Calculated properties

With transition-state theory on RPBE//r2SCAN+rVV10, we obtain for the etch step (*Si)SiF3 + HF(g) → *SiH + SiF4(g) (HF breaking the last Si-Si back bond; once the site has reacted with 2 HF) on Si(111), with one H on each top Si atom (1.15 nm² cell) (remark: r2SCAN+rVV10 missed its lab check on barriers) a log10 of the reaction rate per free site (s⁻¹) from the gas at 1 Torr and 25 °C of -26.1, a log10 of the reaction rate per free site (s⁻¹) from the gas at 1 Torr and 250 °C of -13.8 and a log10 of the reaction rate per free site (s⁻¹) from the gas at 1 Torr and 600 °C of -7.2.